Simulation summary

Within DFT-r2SCAN, a neutral Ti-on-Mo antisite in Ti4MoSi3 in Cmmm (32-atom cell, from the pure elements) is found to have a formation energy of -0.10 eV.
TiTa2NbC4 in P4mm was studied in DFT-HSE06 (remark: doubtful: it includes the strain energy of another functional's geometry), where its formation energy equals -0.83 eV/atom.
Within PET-OMat-S (machine-learned potential), MoCu4 in I4/mmm is found to have a volume of 12.6 Å³/atom.
Within DFT-r2SCAN, a neutral Pd vacancy in Pd2Ag7 in P-62m (27-atom cell, Ag-rich) (remark: doubtful: a reported test of magnetic order or of stability may not show what is said of it) is found to have a formation energy of 0.70 eV.